Calculated properties

orthorhombic Ba<sub>2</sub>YGaTe<sub>5</sub> (Cmc2<sub>1</sub>, No. 36); r2SCAN with spin-orbit coupling; spin splitting at the conduction edge in r2SCAN 13 meV; linear coefficient of the conduction edge's spin splitting in r2SCAN 0.65 eV Å; share of Rashba's pattern in the conduction edge's spins in r2SCAN 81 %; share of the conduction edge's spins on one axis in r2SCAN 89 %; overall share of the conduction edge's spins on one axis in r2SCAN 89 %; valley splitting of the valence edge in r2SCAN 0.000 meV
monoclinic AuGaSe<sub>2</sub> (Cc, No. 9); r2SCAN with spin-orbit coupling; spin splitting at the conduction edge in r2SCAN 40 meV; valley splitting of the valence edge in r2SCAN 0.000 meV
tausonite (SrTiO<sub>3</sub>); r2SCAN with spin-orbit coupling; spin splitting at the conduction edge in r2SCAN 0.000 meV; linear coefficient of the conduction edge's spin splitting in r2SCAN 0.00 eV Å; share of Rashba's pattern in the conduction edge's spins in r2SCAN 0.00 %; valley splitting of the valence edge in r2SCAN 0.000 meV